Computed values

the first transition state in the aqueous cleavage of the Si-O bond of Si(OH)3-OC2H5 (a cluster model of deposited SiO2) by HF with H3O⁺ (3 further explicit waters, etchant at 1 mol/L, its parts already together, associative path; at this point: Si-F forms and 3 H transfers) was studied in B3LYP-D4/C-PCM, where its Si-O distance (bond to the leaving group) equals 1.692 Å, its magnitude of the imaginary frequency equals 193 cm-1, its Si-F distance (forming bond) equals 2.242 Å and its angle between the forming bond and the bond to the leaving group equals 177 degrees. the intermediate in the aqueous cleavage of the Si-O bond of Si(OSiH3)2(O⁻)-OSiH3 (a cluster model of SiO2 in an alkali) by F⁻ (3 further explicit waters, etchant at 1 mol/L, associative path; at this point: adduct) was studied in B3LYP-D4/C-PCM (remark: continuum solvation is poor at so high a charge), where its Si-O distance (bond to the leaving group) equals 1.835 Å, its Si-F distance (new bond) equals 1.752 Å and its angle between the new bond and the bond to the leaving group equals 171 degrees. Within B3LYP-D4/C-PCM, the second intermediate in the aqueous cleavage of the Si-O bond of Si(OH)3-OH by H3PO4 (4 further explicit waters, etchant at 1 mol/L, associative path; at this point: adduct) is found to have a Si-O distance (bond to the leaving group) of 1.724 Å. Within B3LYP-D4/C-PCM, the second transition state in the aqueous cleavage of the Si-O bond of Si(OSiH3)2(OH)-OH (a cluster model of SiO2) by H3PO4 with H3O⁺ (3 further explicit waters, etchant at 1 mol/L, its parts already together, associative path; at this point: Si-O breaks) is found to have a Si-O distance (bond to the leaving group) of 2.207 Å and a magnitude of the imaginary frequency of 89 cm-1. the TS1 structure on the aqueous-phase pathway for Si–O scission of Si(OSiH₃)F₂-OSiH₃ (a molecular model of SiO₂) by the HF₂⁻ anion (4 further explicit waters, etchant at 1 mol/L, associative path; at this point: Si-F forms) was studied in B3LYP-D4/C-PCM, where its Si-O distance (bond to the leaving group) equals 1.609 Å, its magnitude of the imaginary frequency equals 148 cm-1, its Si-F distance (forming bond) equals 2.340 Å and its angle between the forming bond and the bond to the leaving group equals 82 degrees. the second transition state in the aqueous cleavage of the Si-O bond of Si(C(CH3)3)(CH3)2-OSiH3 (a cluster model of a silylated oxide or low-k film) by F⁻ (3 further explicit waters, etchant at 1 mol/L, associative path; at this point: Si-O breaks) was studied in B3LYP-D4/C-PCM, where its Si-O distance (bond to the leaving group) equals 2.273 Å and its magnitude of the imaginary frequency equals 99 cm-1. TS4 for the aqueous cleavage of the Si-O bond in the Si(OH)₂F-OSiH₃ cluster model of SiO₂ by OH⁻ (6 further explicit waters, etchant at 1 mol/L, associative path; at this point: Si-O breaks) was studied in B3LYP-D4/C-PCM, where its Si-O distance (bond to the leaving group) equals 2.349 Å and its magnitude of the imaginary frequency equals 123 cm-1. the second transition state in the aqueous cleavage of the Si-O bond of Si(OH)3-OH by acid hydrolysis with H3O⁺ (4 further explicit waters, etchant at 1 mol/L, associative path; at this point: Si-O breaks and 2 H transfers) was studied in B3LYP-D4/C-PCM, where its Si-O distance (bond to the leaving group) equals 2.007 Å and its magnitude of the imaginary frequency equals 528 cm-1. the intermediate in the aqueous cleavage of the Si-O bond of Si(OH)2-O in the ring Si(OH)2O(SiH2O) (a cluster model of strained SiO2) by HO2⁻ (keeping its O-O bond) (3 further explicit waters, etchant at 1 mol/L, associative path; at this point: adduct) was studied in B3LYP-D4/C-PCM, where its Si-O distance (bond to the leaving group) equals 1.735 Å. Within B3LYP-D4/C-PCM, the fifth transition state in the aqueous cleavage of the Si-O bond of Si(NH2)3-OSiH3 (a cluster model of silicon oxynitride) by HF with H3PO4 (3 further explicit waters, etchant at 1 mol/L, its parts already together, associative path; at this point: Si-O breaks and 2 H transfers) is found to have a Si-O distance (bond to the leaving group) of 2.921 Å and a magnitude of the imaginary frequency of 66 cm-1. Within B3LYP-D4/C-PCM, the second transition state in the aqueous cleavage of the Si-O bond of Si(CH2CH2CF3)(OH)2-OSiH3 (a cluster model of a low-k film or a silane's monolayer) by HF2⁻ (3 further explicit waters, etchant at 1 mol/L, associative path; at this point: Si-O breaks and H transfer) is found to have a Si-O distance (bond to the leaving group) of 1.920 Å and a magnitude of the imaginary frequency of 97 cm-1. the second transition state in the aqueous cleavage of the Si-O bond of Si(CH3)2F-OSiH3 (a cluster model of a low-k organosilicate) by water (helped by H3PO4) (3 further explicit waters, etchant at 1 mol/L, associative path; at this point: Si-O breaks and 2 H transfers) was studied in B3LYP-D4/C-PCM, where its Si-O distance (bond to the leaving group) equals 1.943 Å and its magnitude of the imaginary frequency equals 687 cm-1. Within B3LYP-D4/C-PCM, the first transition state in the aqueous cleavage of the Si-O bond of SiF3-OHf(OH)3 (a cluster model of a silicate of Hf) by H3PO4 (3 further explicit waters, etchant at 1 mol/L, associative path; at this point: Si-O forms) is found to have a Si-O distance (bond to the leaving group) of 1.580 Å, a magnitude of the imaginary frequency of 63 cm-1, a Si-O distance (forming bond) of 2.418 Å and an angle between the forming bond and the bond to the leaving group of 84 degrees. the second transition state in the aqueous cleavage of the Si-O bond of Si(OH)3-OTi(OH)3 (a cluster model of a silicate of Ti) by water (helped by H3PO4) (3 further explicit waters, etchant at 1 mol/L, associative path; at this point: Si-O breaks) was studied in B3LYP-D4/C-PCM, where its Si-O distance (bond to the leaving group) equals 2.279 Å and its magnitude of the imaginary frequency equals 193 cm-1. aqueous SiF3-OTi(OH)3 (before any attack on the bond shown by the dash) was studied in B3LYP-D4/C-PCM, where its Si-O distance (bond to the leaving group) equals 1.567 Å. Within B3LYP-D4/C-PCM, the fifth transition state in the aqueous cleavage of the Si-O bond of SiF3-OSiH3 (a cluster model of SiO2) by F⁻ (4 further explicit waters, etchant at 1 mol/L, associative path; at this point: Si-O breaks) is found to have a Si-O distance (bond to the leaving group) of 2.759 Å and a magnitude of the imaginary frequency of 68 cm-1. TS2 for NH₃-assisted Si–O hydrolysis of Si(OH)F₂-OSi(OH)₃ (SiO₂ cluster model) in water (3 further explicit waters, etchant at 1 mol/L, associative path; at this point: Si-O breaks) was studied in B3LYP-D4/C-PCM, where its Si-O distance (bond to the leaving group) equals 2.562 Å and its magnitude of the imaginary frequency equals 53 cm-1. Within B3LYP-D4/C-PCM, the first transition state in the aqueous cleavage of the Si-O bond of SiF3-OHf(OH)3 (a cluster model of a silicate of Hf) by HF (3 further explicit waters, etchant at 1 mol/L, associative path; at this point: Si-F forms) is found to have a Si-O distance (bond to the leaving group) of 1.578 Å, a magnitude of the imaginary frequency of 96 cm-1, a Si-F distance (forming bond) of 2.394 Å and an angle between the forming bond and the bond to the leaving group of 83 degrees. the first transition state in the aqueous cleavage of the Si-O bond of SiF3-OSiF3 (a cluster model of SiO2) by H3PO4 (3 further explicit waters, etchant at 1 mol/L, associative path; at this point: Si-O forms and H transfer) was studied in B3LYP-D4/C-PCM, where its Si-O distance (bond to the leaving group) equals 1.621 Å, its magnitude of the imaginary frequency equals 132 cm-1, its Si-O distance (forming bond) equals 2.317 Å and its angle between the forming bond and the bond to the leaving group equals 78 degrees. the first transition state in the aqueous cleavage of the Si-O bond of Si(OH)3-OGe(OH)3 (a cluster model of SiGe's oxide) by two HF (3 further explicit waters, etchant at 1 mol/L, its parts already together, associative path; at this point: Si-F forms) was studied in B3LYP-D4/C-PCM, where its Si-O distance (bond to the leaving group) equals 1.637 Å, its magnitude of the imaginary frequency equals 166 cm-1, its Si-F distance (forming bond) equals 2.147 Å and its angle between the forming bond and the bond to the leaving group equals 86 degrees. Within B3LYP-D4/C-PCM, TS2 for NH₃-assisted Si–O hydrolysis of Si(OSiH₃)(OH)F-OSiH₃ (SiO₂ cluster model) in water (3 further explicit waters, etchant at 1 mol/L, associative path; at this point: Si-O breaks) is found to have a Si-O distance (bond to the leaving group) of 2.346 Å and a magnitude of the imaginary frequency of 189 cm-1. Within B3LYP-D4/C-PCM, the first intermediate in the aqueous cleavage of the Si-O bond of SiF3-OSiH3 (a cluster model of SiO2) by HF (4 further explicit waters, etchant at 1 mol/L, associative path; at this point: adduct) is found to have a Si-O distance (bond to the leaving group) of 1.659 Å. Within B3LYP-D4/C-PCM, the third intermediate in the aqueous cleavage of the Si-N bond of Si(NH2)3-N(CH3)SiH3 (a cluster model of SiCN) by HF with H3O⁺ (3 further explicit waters, etchant at 1 mol/L, its parts already together, associative path; at this point: adduct) is found to have a Si-O distance (new bond) of 1.637 Å and an angle between the new bond and the bond to the leaving group of 124 degrees. the third transition state in the aqueous cleavage of the Si-O bond of SiF-O at a bridgehead of the cage Si(OSiH2O)3SiH (a cluster model of SiO2) by HF (3 further explicit waters, etchant at 1 mol/L, associative path; at this point: Si-O breaks) was studied in B3LYP-D4/C-PCM, where its Si-O distance (bond to the leaving group) equals 2.163 Å and its magnitude of the imaginary frequency equals 104 cm-1.